DFT results

PBEsol predicts that Mg<sub>2</sub>PdGa<sub>3</sub> in P6<sub>3</sub>/mmc, no. 194 has a lowest optical phonon at the zone centre (negative if imaginary) of 52.92 cm⁻¹.

PBEsol gives ScRuNiZn in F-43m, no. 216 a lowest optical phonon at the zone centre (negative if imaginary) of 159.7 cm⁻¹.

PBEsol gives Sc5GeS5 in C2/m a lowest optical phonon at the zone centre (negative if imaginary) of 119.9 cm⁻¹.

PET-OMAD-S (machine-learned potential) predicts that HgGaSbTe in R3m has a lowest optical phonon at the zone centre (negative if imaginary) of 24.25 cm⁻¹.

PBEsol gives Fe2CoPdNi2 in C2/m a lowest optical phonon at the zone centre (negative if imaginary) of 123.0 cm⁻¹.

PBEsol predicts that Au<sub>7</sub>Ag<sub>2</sub> in P-31m, no. 162 has a lowest optical phonon at the zone centre (negative if imaginary) of 45.47 cm⁻¹.

MACE-MPA-0 (machine-learned potential) gives Ti8C2N in C2/m a lowest optical phonon at the zone centre (negative if imaginary) of 97.38 cm⁻¹.

MACE-MPA-0 (machine-learned potential) predicts that ScCoGe in P-62m has a lowest optical phonon at the zone centre (negative if imaginary) of 97.89 cm⁻¹.

PBEsol gives Hf3TiPd2 in P4mm a lowest optical phonon at the zone centre (negative if imaginary) of 66.24 cm⁻¹.

r²SCAN gives Mn<sub>3</sub>Fe<sub>2</sub>Co in Cmm2, no. 35 (remark: doubtful: it relaxed to a cell whose proportions differ from the given one's by over 8%) a lowest optical phonon at the zone centre (negative if imaginary) of -29.57 cm⁻¹.

PBEsol gives TaPt<sub>2</sub>Si<sub>3</sub> in Pmc2<sub>1</sub>, no. 26 a lowest optical phonon at the zone centre (negative if imaginary) of 57.97 cm⁻¹.

PET-OMat-S (machine-learned potential) gives Mn<sub>3</sub>Ni in P6<sub>3</sub>/mmc, no. 194 a lowest optical phonon at the zone centre (negative if imaginary) of 146.3 cm⁻¹.

vdW-DF-C09 gives ScInSnF6 in P3 a lowest optical phonon at the zone centre (negative if imaginary) of 69.71 cm⁻¹.

SevenNet-l3i5 (machine-learned potential) gives W<sub>2</sub>GeSi<sub>3</sub> in Immm, no. 71 a lowest optical phonon at the zone centre (negative if imaginary) of 65.39 cm⁻¹.

r²SCAN predicts that Sc<sub>2</sub>Cr<sub>2</sub>CSi<sub>2</sub> in C2/m, no. 12 has a lowest optical phonon at the zone centre (negative if imaginary) of 193.2 cm⁻¹.

PET-OMat-S (machine-learned potential) gives Hf<sub>2</sub>ZrMo<sub>3</sub>N<sub>6</sub> in P-62m, no. 189 a lowest optical phonon at the zone centre (negative if imaginary) of 152.5 cm⁻¹.

SevenNet-0 (machine-learned potential) gives LaPdZnGa2 in I-4m2 a lowest optical phonon at the zone centre (negative if imaginary) of 12.91 cm⁻¹.

PET-MAD-S 1.6+D3(BJ) (machine-learned potential) gives Cd<sub>2</sub>ZnSeTe<sub>2</sub> in Cmc2<sub>1</sub>, no. 36 a lowest optical phonon at the zone centre (negative if imaginary) of 32.75 cm⁻¹.

PET-MAD-S 1.6 (machine-learned potential) gives BeZnSn<sub>2</sub>As<sub>4</sub> in I-4, no. 82 a lowest optical phonon at the zone centre (negative if imaginary) of 80.36 cm⁻¹.

PBEsol predicts that ZrWCoSi2 in I-4m2 has a lowest optical phonon at the zone centre (negative if imaginary) of 101.3 cm⁻¹.

PBEsol predicts that B<sub>2</sub>CS in I-42d, no. 122 has a lowest optical phonon at the zone centre (negative if imaginary) of 387.5 cm⁻¹.

MACE-MPA-0 (machine-learned potential) predicts that AgCu<sub>3</sub>Ni<sub>2</sub>Sn<sub>2</sub> in R-3m, no. 166 has a lowest optical phonon at the zone centre (negative if imaginary) of 60.11 cm⁻¹.

SevenNet-0 (machine-learned potential) predicts that ZnGaBi in F-43m, no. 216 has a lowest optical phonon at the zone centre (negative if imaginary) of 56.07 cm⁻¹.

r²SCAN gives CoCuSn<sub>2</sub> in P-6m2, no. 187 a lowest optical phonon at the zone centre (negative if imaginary) of 78.66 cm⁻¹.

MACE-MPA-0 (machine-learned potential) predicts that TaRh<sub>5</sub>Ga<sub>4</sub> in P4/mmm, no. 123 has a lowest optical phonon at the zone centre (negative if imaginary) of 47.06 cm⁻¹.

PET-MAD-S 1.6 (machine-learned potential) gives RbWCl<sub>6</sub> in R-3m, no. 166 a lowest optical phonon at the zone centre (negative if imaginary) of -34.35 cm⁻¹.

PBEsol predicts that BaMgBiF in P4/nmm, no. 129 has a lowest optical phonon at the zone centre (negative if imaginary) of 58.34 cm⁻¹.

PET-OMAD-S (machine-learned potential) gives CaIrGaAl in C2/m, no. 12 a lowest optical phonon at the zone centre (negative if imaginary) of 73.67 cm⁻¹.

MACE-MPA-0 (machine-learned potential) gives Ni2AuGa in Pmma a lowest optical phonon at the zone centre (negative if imaginary) of 60.30 cm⁻¹.

PBEsol predicts that BeCd<sub>2</sub>SeTe<sub>2</sub> in Imm2, no. 44 has a lowest optical phonon at the zone centre (negative if imaginary) of 31.43 cm⁻¹.

PBEsol gives ScNiAlN in P4/nmm a lowest optical phonon at the zone centre (negative if imaginary) of 127.1 cm⁻¹.

MACE-MPA-0 (machine-learned potential) predicts that VIrAl<sub>2</sub> in Fm-3m, no. 225 has a lowest optical phonon at the zone centre (negative if imaginary) of 85.21 cm⁻¹.